Simulation summary

aluminum monophosphide (No. 136) ((100)-plane biaxial strain: +3%) was studied in SG4, where its E_strain equals 12.92 meV atom⁻¹ and its avg. in-plane stress (+ = tension) equals 3.781 GPa.

Hf2TaV3C4 (No. 5) was studied in WC (remark: doubtful: it includes the strain energy of another functional's geometry), where its formation energy from the elements equals -0.73 eV atom⁻¹.

Sn2Ge3SeTe4 (R3m) (-0.8% biaxial strain in the (11-20) plane) was studied in r2SCAN+rVV10, where its a equals 4.212 Å, its unit-cell parameter c equals 54.04 Å, its crystallographic density Dx equals 6.231 g/cm³, its average distance from each atom to its closest neighbor equals 2.858 Å, its shortest center-to-vertex distance in the Sn coordination polyhedron equals 2.822 Å and its first-shell Sn bond distance (max.) equals 3.245 Å.

Within r2SCAN meta-GGA, MgIrZn2 (I4/mmm) is found to have a crystallographic density Dx of 10.09 g/cm³, an average distance from each atom to its closest neighbor of 2.685 Å, an a of 3.797 Å, a unit-cell parameter c of 7.930 Å and an average Ir-site bond length (12 nearest neighbors) of 2.725 Å.

In2MnZnF6 (Fm-3m) was studied in rev-vdW-DF2, where its maximum atom-resolved spin moment equals 4.522 Bohr magnetons.

Within r2SCAN meta-GGA, Ag2Cu (P4/mmm) is found to have a mean density of states in a window of roughly ±0.2 eV centred on EF of 0.280 states/eV per atom, a direction-averaged ωp of 8.749 eV, an in-plane Drude plasma frequency of 8.761 eV, a Drude plasma frequency for light polarized along c of 8.725 eV, a ⟨ρλ⟩ (orientational average) of 8.480 10⁻¹⁶ Ω m² and a (ρλ)_ab of 8.299 10⁻¹⁶ Ω m².

Within DFT (PBEsol), Ta4AuC2As (No. 187) is found to have a formation energy from the elements of -0.58 eV atom⁻¹.

Within DFT (PBEsol), Cs3TaS2Se2 (Fmm2) is found to have a θD^el of 115.4 K.

Within MACE-MPA-0 (machine-learned potential), CaNiGeH (P4/nmm) is found to have a formation energy from the elements of -0.56 eV atom⁻¹.

Within HSE06+D3(BJ), HfZrS2Se2 (P1) is found to have a cell volume per atom of 22.3 Å³ per atom.

Within PET-OMat-S (machine-learned potential), LaHfCu2 (No. 123) is found to have a C44 of 24.32 GPa, a Hill-averaged Poisson ratio of 0.348, a polycrystalline longitudinal sound velocity of 3.499 km/s, a polycrystalline transverse sound velocity of 1.689 km/s and a θD^el of 207.6 K.

L12 Ni3Co (Pm-3m) was studied in PBEsol+SOC, where its mean density of states in a window of roughly ±0.4 eV centred on EF equals 1.416 states/eV per atom, its maximum atom-resolved spin moment equals 1.684 Bohr magnetons and its maximum on-site orbital magnetic moment (absolute value) equals 0.100 Bohr magnetons. In experiments on Ni3Co (Fm-3m), the ordered moment is 1.9 μB (for Co, neutron diffraction).

TaNiSi (No. 216) ((001)-plane biaxial strain: -2%) was studied in HISS, where its lowest optical phonon frequency at Γ (imaginary shown as negative) equals 243.5 cm-1.

Y3Al4Ge2 (No. 189) was studied in r2SCAN meta-GGA, where its phonon-limited in-plane resistivity ρab at room temperature equals 147.1 μΩ-cm, its phonon-limited electrical resistivity ρc at room temperature equals 54.51 μΩ-cm, its λep equals 0.455 and its electron mean free path λ (300 K) equals 4.168 nm.

KLiCdS2 (No. 13) was studied in DFT-LDA, where its formation energy from the elements equals -1.00 eV atom⁻¹.

CrCu2Pd (No. 123) was studied in DFT (PBEsol), where its formation energy from the elements equals 0.12 eV atom⁻¹.